Computed values

According to HSE, Sn on the In site in rhombohedral Ag2 Cl6 In1 Na1 in R3, no. 146 (site fraction 1/4) (remark: doubtful) has a computed max. energy gap near EF of 1.294 eV.
At the HSE level, neutral O in an interstitial position in trigonal F6 Ga1 Ni1 Tl1 in P312, no. 149 (supercell size: 27 atoms) shows a computed max. energy gap near EF of 5.777 eV, a computed E_gap (HOMO-LUMO) of 5.777 eV, a M_tot per cell of 6 μ_B and a highest spin magnetic moment among all atomic sites of 1.800 μ_B.
According to optPBE-vdW, a neutral vacant Ag site (next to 4 Br and 2 Cl) in tetragonal Ag1 Br2 Cl1 Cs1 in I4/mmm, no. 139 (supercell size: 30 atoms) has a computed max. energy gap near EF of 2.292 eV and a computed E_gap (HOMO-LUMO) of 0.000 eV.
At the GGA-PBEsol level, a neutral vacant Zn site (site 2 of 3) in monoclinic Cd2 Mg3 O8 Zn3 in Cm, no. 8 (supercell size: 32 atoms) (remark: doubtful: the moment doesn't fit the electron count, so bands are partly filled on this k-mesh) shows a computed max. energy gap near EF of 0.938 eV and a computed E_gap (HOMO-LUMO) of 0.000 eV.